Crystal & System & Functional & Remark & Result \\
\hline
hydroxylated ($\bar{1}$11) surface of monoclinic HfO$_{2}$ with terminal and bridging OH coverages of 2.3 and 2.3 nm⁻², respectively & reaction O-H* + Ru(EtCp)2 → O-Ru(EtCp)* + EtCpH (Ru(EtCp)2 = bis(ethylcyclopentadienyl)ruthenium) at a full inhibitor layer of (dimethylamino)trimethylsilane (bound by SiMe3(NMe2) + H* → SiC3H9* + C2H7N; 3.1 per nm²), less one molecule per cell,, 1.31 nm² supercell, gas pressure 10 Pa & transition-state theory on r2SCAN+rVV10 & not checked against measurements; the reference layer relaxed to a lower form; with estimated vibrations & log10(net TOF / s⁻¹) at 150 °C, without competing reactions -21.2; log10(net TOF / s⁻¹) at 250 °C, without competing reactions -17.4; log10(net TOF / s⁻¹) at 350 °C, without competing reactions -14.8 \\
clean (111) face of CoSi$_{2}$ exposing a Si-Co-Si triple layer & reaction Mo(CO)6 → Mo(CO)5* + CO*, surface cell area 1.10 nm² & r2SCAN+rVV10 & other bonds change too & Bader charge on the reacting Si atom in the transition state 0.92 e; Bader charge on the reacting Mo atom in the transition state 1.38 e; Bader charge on the reacting C atom in the transition state -0.15 e \\
non-crystalline SiO$_{2}$ with 4.1 surface OH groups per square nanometer & reaction CoCp(CO)2 → Co(C5H5)(CO)* + CO (CoCp(CO)2 = dicarbonyl(cyclopentadienyl)cobalt) at a full inhibitor layer of acetic acid (bound by AcOH + OH* → C2H3O2* + H2O; 3.4 per nm²), surface cell area 1.45 nm² & optB88-vdW//r2SCAN+rVV10 & not checked against measurements; one patch of a glass that a learned potential made; the slab has a lower form & reaction energy from the separated reactants to the adsorbed products 1.51 eV; reaction energy between isolated reactants and isolated products 1.72 eV \\
clean TiN(100) surface & MoO2Cl2 adsorbed on a full inhibitor layer of 1-octanethiol (bound by OctSH → C8H17S* + ½ H2; 5.6 per nm²), 1.78 nm² supercell, gas pressure 10 Pa & transition-state theory on rev-vdW-DF2//r2SCAN+rVV10 & not checked against measurements; its electronic state is in doubt; with estimated vibrations & log10 of the equilibrium site occupancy (fraction of sites) by the intact molecule at 400 °C, neglecting reactions -11.1 \\
bare ruthenium(0001) & reaction [C4H12O3Si]* + Ru(tmm)(CO)3 → [C4H12O3Si]Ru(tmm)(CO)2* + CO (Ru(tmm)(CO)3 = tricarbonyl(trimethylenemethane)ruthenium) at a full inhibitor layer of butyltrihydroxysilane (bound by Si(nBu)(OH)3 → SiC4H11O3* + ½ H2; 5.1 per nm²), 1.57 nm² supercell, gas pressure 10 Pa & transition-state theory on r2SCAN+rVV10 & not checked against measurements; from a constrained structure, not a true saddle; the final products' energy is unknown; with estimated vibrations & log10(net TOF / s⁻¹) at 150 °C, without competing reactions -52.8; log10(net TOF / s⁻¹) at 250 °C, without competing reactions -43.0; log10(net TOF / s⁻¹) at 350 °C, without competing reactions -36.3 \\
Cu2O(100) with 5.6 bridging OH per nm² (a model of copper's native oxide) & reaction O-H* + MoO2(acac)2 → O-MoO(OH)(acac)2* (MoO2(acac)2 = bis(acetylacetonato)dioxomolybdenum), 1.43 nm² cell & rev-vdW-DF2//r2SCAN+rVV10 & r2SCAN+rVV10 missed its lab check on barriers; a higher saddle may lie on the way; an unconfirmed saddle; crowded by its periodic images & surface reaction barrier starting from the adsorbed state 1.20 eV \\
Si(110), with one H on each top Si atom & reaction Si-H* + Si3H8 → Si-SiH3* + SiH3(SiH3), 1.25 nm² cell, gas at 10 Pa & transition-state theory on ωB97M-V//r2SCAN+rVV10 & r2SCAN+rVV10 missed its lab check on sticking probabilities & log10(net TOF / s⁻¹) at 150 °C, without competing reactions -28.8; log10(net TOF / s⁻¹) at 250 °C, without competing reactions -23.4; log10(net TOF / s⁻¹) at 350 °C, without competing reactions -19.7; log10(net TOF / s⁻¹) at 450 °C, without competing reactions -17.0 \\
bare copper(111) & reaction [C6H6N]* + Ru(dmpd)2 → dmpd* + [C6H6N]Ru(dmpd) (Ru(dmpd)2 = bis(2,4-dimethylpentadienyl)ruthenium) at a full inhibitor layer of aniline (bound by aniline → C6H6N* + ½ H2; 5.4 per nm²), less one molecule per cell,, 1.48 nm² supercell, gas pressure 10 Pa & transition-state theory on rev-vdW-DF2//r2SCAN+rVV10 & not checked against measurements; a higher saddle may lie on the way; a surface atom is drawn up, over an unknown barrier; no saddle was found; the products lie above the transition state; with estimated vibrations & log10(net TOF / s⁻¹) at 150 °C, without competing reactions -37.1; log10(net TOF / s⁻¹) at 250 °C, without competing reactions -29.7; log10(net TOF / s⁻¹) at 350 °C, without competing reactions -24.6 \\
amorphous Si3N4 with 4.3 NH2 and 4.3 NH per nm² & H2O adsorbed on a full inhibitor layer of butyltrihydroxysilane (bound by Si(nBu)(OH)3 + NH2* → SiC4H11O3* + NH3; 3.4 per nm²), 1.16 nm² cell & r2SCAN+rVV10 & this method missed its lab check on layers' densities and losses; one patch of a glass that a learned potential made; the slab has a lower form & adsorption energy for molecular (undissociated) adsorption, negative if favorable -0.54 eV \\
bare tungsten(110) & reaction Mo(CO)6 → Mo(CO)5* + CO* at a full inhibitor layer of (dimethylamino)dimethyl(octyl)silane (bound by SiMe2(nOct)(NMe2) → SiC11H26N* + CH3*; 1.3 per nm²), less one molecule per cell,, 1.48 nm² supercell, gas pressure 10 Pa & transition-state theory on optB88-vdW//r2SCAN+rVV10 & not checked against measurements; an upper limit; with estimated vibrations & log10(net TOF / s⁻¹) at 150 °C, without competing reactions 4.2; log10(net TOF / s⁻¹) at 250 °C, without competing reactions 4.2; log10(net TOF / s⁻¹) at 350 °C, without competing reactions 4.1 \\
disordered RuO2 layer on Ru(0001), with 3.8 OH per nm² (a model of ruthenium's native oxide), carrying the product of O-H* + MoOCl4 → O-MoOCl3* + HCl & reaction MoOCl3* + H2 → MoHOCl2* + HCl, 1.57 nm² supercell, gas pressure 10 Pa & transition-state theory on r2SCAN+rVV10 & not checked against measurements; one patch of a glass that a learned potential made & log10(net TOF / s⁻¹) at 150 °C, without competing reactions -8.6; log10(net TOF / s⁻¹) at 250 °C, without competing reactions -6.6; log10(net TOF / s⁻¹) at 350 °C, without competing reactions -5.2; log10(net TOF / s⁻¹) at 450 °C, without competing reactions -4.1 \\
amorphous WO3 with 4.1 OH per nm² (a model of tungsten's native oxide) versus amorphous SiO2 with 4.1 OH per nm² & initial uptake of tetrakis(dimethylamido)molybdenum with no inhibitor, precursor at 10 Pa & transition-state theory on HSE06-D3(BJ)//r2SCAN+rVV10 (no better than guessing on published processes) & r2SCAN+rVV10 missed its lab check on sticking probabilities; first steps on ideal surfaces, not a film's selectivity; one patch of a glass that a learned potential made; the slab has a lower form; this approach missed its lab check on selectivity; uptake on SiO2 may be too high & log₁₀ of the uptake-rate ratio of oxidized W to SiO$_{2}$ at 150 °C 0.0; log₁₀ of the uptake-rate ratio of oxidized W to SiO$_{2}$ at 250 °C 0.0; log₁₀ of the uptake-rate ratio of oxidized W to SiO$_{2}$ at 350 °C 0.0 \\
a-MoO$_{3}$ surface (4.1 OH nm⁻²) representing the native oxide of molybdenum & reaction Ru(PhEt)(Et-chd) → Ru(PhEt)* + Et-chd (Ru(PhEt)(Et-chd) = (1-ethyl-1,4-cyclohexadiene)(ethylbenzene)ruthenium), surface cell area 1.46 nm² & HSE06-D3(BJ)//r2SCAN+rVV10 & r2SCAN+rVV10 missed its lab check on barriers; a lower path may exist; from a constrained structure, not a true saddle; its electronic state is in doubt; one patch of a glass that a learned potential made & surface reaction barrier starting from the adsorbed state 0.98 eV; TS energy relative to separated reactants -1.21 eV \\
Mo(110)-(2×1)-O (0.5 ML, threefold hollow sites) & MoF6 adsorbed, surface cell area 1.12 nm² & r2SCAN+rVV10 & not checked against measurements; includes a rearrangement of the surface & adsorption energy for molecular (undissociated) adsorption, negative if favorable -2.33 eV \\
a-WO$_{3}$ with 4.1 OH/nm² (W native oxide model) & reaction [C2H3O2]* + MoCl5 → Cl* + [C2H3O2]MoCl4 at a full inhibitor layer of acetic acid (bound by AcOH + OH* → C2H3O2* + H2O; 3.4 per nm²), less one molecule per cell,, surface cell area 1.46 nm² & optB88-vdW//r2SCAN+rVV10 & not checked against measurements; one patch of a glass that a learned potential made & reaction energy from the separated reactants to the adsorbed products -0.83 eV; reaction energy between isolated reactants and isolated products -0.03 eV \\
OH-terminated wurtzite ZnO(0001) with a bridging hydroxyl density of 5.6 nm⁻² & reaction [C4H9S]* + MoO2Cl2 → Cl* + [C4H9S]MoO2Cl at a full inhibitor layer of butanethiol (bound by BuSH + OH* → C4H9S* + H2O; 5.5 per nm²), less one molecule per cell,, surface cell area 1.44 nm² & r2SCAN+rVV10 & not checked against measurements; in the adsorbed product the ligand only bridges to the surface; other bonds change too; the polar slab has an unscreened field & reaction energy from the separated reactants to the adsorbed products -0.69 eV \\